Simulation summary

W2Sb [P4/nmm, No. 129]
functional: DFT-r2SCAN
E_form: 0.2 eV atom⁻¹

Li7Co(O2)8 [C2/m, No. 12]
functional: r2SCANh
remark: the magnetic order is undecided
net magnetization: 0.0 μB per atom